Simulation summary

## trigonal ordered Hg0.5Zn0.5Te (11-20) surface [P3m1, #156], 6.8 Å thick
HSEsol results
calculated lowest direct bandgap: 2.097 eV